DFT results

Task: estimate the rev-vdW-DF2 result for Si substituting for Sb (site 2 of 2) in Sb4Se3Te3 (P-1) (1 in 12).
Answer: lattice constant a 4.153 Å, b lattice parameter 7.174 Å, length of lattice vector c 10.19 Å, mean distance between the dopant and its 6 nearest neighbours 2.856 Å and volume change per atom -1.514 %